Computed values

| crystal | system | theory | remark | relaxation volume of the defect with charge -1, electron chemical potential at the VBM [Å3] | defect relaxation volume in charge state -1 at E_F = E_CBM [Å3] | gradient of formation energy against tensile biaxial strain, (001) plane, charge -1, p-type limit (E_F at VBM) [meV/%] | lowest slope of formation energy vs. tensile strain among defect orientations, uniaxial stress along [100], charge -1, Fermi level at the valence band maximum [meV/%] | upper limit over orientations of the formation energy vs. tensile strain slope, uniaxial stress along [100], charge -1, Fermi energy at the valence band edge [meV/%] |
|---|---|---|---|---|---|---|---|---|
| hexagonal gallium nitride | manganese at the gallium position adjacent to boron at the gallium position (Mn_Ga–B_Ga), charge-state-specific ground-state geometry | HSE06 | not checked against measurements | -9.2 | -15.3 | 187 | 41 | 77 |